First-principles data

DFT-r2SCAN predicts that Ir2CoNi (C2/m) has a unit-cell edge length a of 8.523 Å, a lattice parameter b of 2.648 Å, a lattice constant c of 4.612 Å, a ρ of 16.28 g/cm3, a mean NN distance of 2.586 Å and a conventional unit-cell parameter β of 100.2 deg. DFT-PBEsol gives Ni₂PtSi (I4/mcm) a theoretical bandgap energy of 0.0 eV.